Calculations on HCl/a-HfO2 with 6.7 surface OH groups per nm² (coverage 0.84 per nm², reacted: split into Cl (on Hf) and H (on O), 1 Cl-H bond opened) with r2SCAN+rVV10 (remark: not checked against measurements; one small patch, and a learned potential made the glass; other products may be lower) yield a reactive adsorption energy from the gas (negative if exothermic) of -1.62 eV.